Compound, Symmetry, Theory, Formation energy per atom [eV atom⁻¹]
SrPd6Sn4, #187, r²SCAN, -0.62
V4CrSi3, I4/mcm, r²SCAN, -0.55
Mn3FeB4, Pm, r²SCAN, -0.42
LaRhBi2, #129, r²SCAN+rVV10, -0.73